Calculated properties

With DFT-PBE, we obtain for Tb<sub>2</sub>O<sub>2</sub>Se (space group P-3m1) an E<sub>f</sub> of -3.10 eV/atom.
Calculations on the rubidium potassium oxide Rb<sub>5</sub>KO<sub>3</sub> (space group Amm2) with DFT-HSE06 yield a computed E<sub>g</sub> of 3.03 eV.